Simulation summary

Pt2TeS3 (P-3m1) / HSE06+D3(BJ) (remark: doubtful: it relaxed to a cell whose proportions differ from the given one's by over 8%) / atomic volume 19.0 Å^3/atom
BeCl2 (I-42d) / r²SCAN / lowest optical phonon frequency at Γ (imaginary shown as negative) 108.9 cm-1 / average κ_L at 300 K 4.573 W/m·K / phonon thermal conductivity perpendicular to the c-axis at 300 K 4.093 W/m·K / c-axis lattice thermal conductivity at 300 K 5.531 W/m·K / mean κ_lat of the monoisotopic crystal at T = 300 K 4.685 W/m·K
CsCuI2 (P4/nmm) / DD-r²SCANH / calculated electronic band gap 2.74 eV
RhPd5 (P4/mmm), -2% biaxial strain in the (100) plane / TM / atomic volume 14.3 Å^3/atom
TiCu2Si (F-43m) / WC / atomic volume 12.9 Å^3/atom
InGa5PSb5 (P3m1) / GGA-PBEsol / calculated electronic band gap 0.00 eV
D03-ordered Fe3Al / revTPSS / electronic density of states near the Fermi level (within about 0.2 eV) 0.860 states/eV per atom / avg. Fermi velocity v_F 2.602 10⁵ m/s / spin polarization P close to the Fermi level -51.58 % / largest atomic spin magnetic moment 2.343 Bohr magnetons; vs measured: ordered moment 2.14 μB (for Fe, Fe I site)
wurtzite-kesterite Ag2ZnSnS4, (001) in-plane biaxial strain of +1.5%, no out-of-plane cell relaxation / GGA-PBEsol / lowest optical phonon frequency at Γ (imaginary shown as negative) 38.75 cm-1
Pb5Se3Te2 (R3m) / GGA-PBEsol / atomic volume 39.1 Å^3/atom
AlIn2GaTe2SeS (Cm) / rVV10 / atomic volume 31.3 Å^3/atom
CaMg2CdO4 (Cmmm), (001) in-plane biaxial strain of +3%, no out-of-plane cell relaxation / GGA-PBEsol / calculated electronic band gap 1.89 eV
Ta2NbSnS8 (Pmm2) / TM (remark: doubtful: it includes the strain energy of another functional's geometry) / E_form -0.88 eV per atom
La3FeGe (P4mm), constrained to the La3FeSn lattice / r²SCAN (remark: doubtful) / average distance from each atom to its closest neighbor 2.685 Å
Ag2ZnPbTe4 (I-42m), 3 GPa / r²SCAN / atomic volume 31.0 Å^3/atom
LaZnGe (Imma) / MACE-MPA-0 (machine-learned potential) / bulk modulus B 62 GPa
K2FeGeTe4 (I-42m), +1% [001] uniaxial strain, lateral dimensions fixed / SevenNet-l3i5+D3(BJ) (machine-learned potential) / lowest optical phonon frequency at Γ (imaginary shown as negative) 38.56 cm-1